[transition-state theory on rev-vdW-DF2//r2SCAN+rVV10] amorphous HfO₂ surface bearing 6.7 OH groups per nm², reaction O-H* + Hf(NEtMe)4 → O-Hf(NEtMe)3* + HNEtMe (Hf(NEtMe)4 = tetrakis(ethylmethylamido)hafnium) at a full inhibitor layer of bis(dimethylamino)dimethylsilane (bound by SiMe2(NMe2)2 + H* → SiC4H12N* + C2H7N; 1.7 per nm²), 1.19 nm² cell, gas at 10 Pa (remark: not checked against measurements; a surface atom is drawn up, over an unknown barrier; an unconfirmed saddle; one patch of a glass that a learned potential made; with estimated vibrations): log10(net TOF / s⁻¹) at 150 °C, without competing reactions = -18.1, log10(net TOF / s⁻¹) at 250 °C, without competing reactions = -15.7, log10(net TOF / s⁻¹) at 350 °C, without competing reactions = -14.1
[transition-state theory on rev-vdW-DF2//r2SCAN+rVV10] TiN (100), bare, H2 adsorbed on a full inhibitor layer of methanesulfonic acid (bound by MeSO3H → CH3SO3* + ½ H2; 5.6 per nm²), 1.78 nm² cell, gas at 10 Pa (remark: r2SCAN+rVV10 missed its lab check on layers' densities and losses): log10 of the equilibrium fractional coverage by the intact molecule at 250 °C, ignoring reactions = -7.6
[rev-vdW-DF2//r2SCAN+rVV10] bare Ru(0001) slab, reaction HfCl4 → HfCl3* + Cl* at a full inhibitor layer of octylphosphonic acid (bound by OctPO3H2 → PC8H18O3* + ½ H2; 5.7 per nm²), 1.57 nm² cell (remark: not checked against measurements; from a constrained structure, not a true saddle; includes a rearrangement of the surface): apparent barrier (transition state vs. separated reactants) = 3.36 eV, Ea from the adsorbed state = 3.68 eV, ΔETS = ETS(with inhibitor) − ETS(without inhibitor), best site on each surface = 5.68 eV
[transition-state theory on rev-vdW-DF2//r2SCAN+rVV10] bare W(110) slab, tetrakis(tert-butoxo)hafnium adsorbed on a full inhibitor layer of butanethiol (bound by BuSH → C4H9S* + ½ H2; 6.1 per nm²), less one molecule per cell,, 1.48 nm² cell (remark: not checked against measurements; the reference layer relaxed to a lower form; with estimated vibrations): log10 of the rate coefficient for molecular desorption in s⁻¹ at 150 °C = 11.8